Simulation summary

- FeSb2Se4 in C2/m, No. 12: r²SCAN+rVV10 single-crystal elastic constant C44 1.1 GPa, single-crystal elastic constant C55 15.8 GPa, single-crystal elastic constant C66 37.7 GPa, single-crystal elastic constant C15 3.4 GPa, single-crystal elastic constant C25 0.1 GPa, single-crystal elastic constant C35 0.3 GPa
- Ca2Au2Sb in Immm, No. 71: r²SCAN+rVV10 single-crystal elastic constant C11 99.4 GPa, single-crystal elastic constant C12 49.2 GPa, single-crystal elastic constant C13 58.8 GPa, single-crystal elastic constant C22 90.7 GPa, single-crystal elastic constant C23 44.5 GPa, single-crystal elastic constant C33 78.7 GPa
- V3IrPt2 in P4/mmm, No. 123: r²SCAN single-crystal elastic constant C11 477 GPa, single-crystal elastic constant C12 45.3 GPa, single-crystal elastic constant C13 165 GPa, single-crystal elastic constant C33 426 GPa, single-crystal elastic constant C44 158 GPa, single-crystal elastic constant C66 71.4 GPa
- AgBi2Se3Cl in P21/m, No. 11: r²SCAN+rVV10 single-crystal elastic constant C46 -2.1 GPa
- Li2C2 in Immm, No. 71: r²SCAN single-crystal elastic constant C44 21.4 GPa, single-crystal elastic constant C55 28.3 GPa, single-crystal elastic constant C66 17.4 GPa
- ZrTi6Sb6 in P6/mmm, No. 191: r²SCAN single-crystal elastic constant C11 206 GPa, single-crystal elastic constant C12 58.8 GPa, single-crystal elastic constant C13 50.9 GPa, single-crystal elastic constant C33 211 GPa, single-crystal elastic constant C44 62.6 GPa
- SrAlH5 in Pbcm, No. 57: r²SCAN single-crystal elastic constant C11 64.1 GPa, single-crystal elastic constant C12 21.9 GPa, single-crystal elastic constant C13 33.8 GPa, single-crystal elastic constant C22 121 GPa, single-crystal elastic constant C23 10.9 GPa, single-crystal elastic constant C33 91.1 GPa
- Ti4C2O in C2/m, No. 12: r²SCAN single-crystal elastic constant C44 125 GPa, single-crystal elastic constant C55 98.7 GPa, single-crystal elastic constant C66 136 GPa, single-crystal elastic constant C15 26.7 GPa, single-crystal elastic constant C25 -29.0 GPa, single-crystal elastic constant C35 -47.3 GPa
- SrSiF6 in Fm-3m: r²SCAN single-crystal elastic constant C11 152 GPa, single-crystal elastic constant C12 11.5 GPa, single-crystal elastic constant C44 7.5 GPa
- Y2Ni2Ga in C2/c: r²SCAN single-crystal elastic constant C44 32.9 GPa, single-crystal elastic constant C55 44.7 GPa, single-crystal elastic constant C66 38.9 GPa, single-crystal elastic constant C15 -8.9 GPa, single-crystal elastic constant C25 7.7 GPa, single-crystal elastic constant C35 -7.4 GPa
- C5H4LiNO3S in P-1, No. 2: r²SCAN+rVV10 single-crystal elastic constant C44 8.5 GPa, single-crystal elastic constant C55 8.7 GPa, single-crystal elastic constant C66 9.8 GPa, single-crystal elastic constant C14 2.1 GPa, single-crystal elastic constant C15 -5.3 GPa, single-crystal elastic constant C16 -3.4 GPa
- ZrS3 in Cmcm, No. 63: r²SCAN+rVV10 (remark: elastically unstable) single-crystal elastic constant C11 109 GPa, single-crystal elastic constant C12 8.3 GPa, single-crystal elastic constant C13 22.4 GPa, single-crystal elastic constant C22 48.1 GPa, single-crystal elastic constant C23 16.7 GPa, single-crystal elastic constant C33 155 GPa